Calculated properties

r²SCAN+rVV10 run on BaZrO3 perovskite with 2 Bi on Ba sites and 1 barium vacancy per 8 f.u., zero-stress geometry in P4mm, lowest-energy atomic arrangement found, axes chosen so that a_pc ≤ b_pc ≤ c_pc (remark: not checked against measurements; includes local shifts around the defects) finished: mean polar off-centring of zirconium along the a axis = 0.000 Å, average Zr polar off-centering along b = 0.000 Å, avg. Zr polar shift ∥ c = 0.119 Å, ionic polarisation (point-charge model, formal valences) = 26.7 μC/cm2